Simulation summary

compound & space group & system & functional & lattice constant a [Å] & mean dopant-site bond length (CN = 8) [Å] & relative change in volume per atom [%] \\
\hline
RuNiAl2 & Fm-3m & Mn substituting for Ni, 1 in 8 & GGA-PBE & 5.902 & 2.514 & 0.197 \\